Simulation summary

VHgCdO₄ (Cm) | r2SCAN | ⟨d⟩ from the Hg site to its 5 NNs 2.643 Å